## CdHgSnSiP4 (Ama2, No. 40)
HSE06 results
remark: doubtful: it includes the strain energy of another functional's geometry
mixing energy relative to Hg2SnSiP4 and Cd2SnSiP4 in the Ama2 structure: -0.561 meV atom⁻¹

## Cd3HgSn2Si2P8 (C2)
HSE06 results
remark: doubtful: it includes the strain energy of another functional's geometry
mixing energy relative to Hg2SnSiP4 and Cd2SnSiP4 in the Ama2 structure: -0.242 meV atom⁻¹

## CdHg3Sn2Si2P8 (C2)
PBE0 results
remark: doubtful: it includes the strain energy of another functional's geometry
mixing energy relative to Hg2SnSiP4 and Cd2SnSiP4 in the Ama2 structure: 0.571 meV atom⁻¹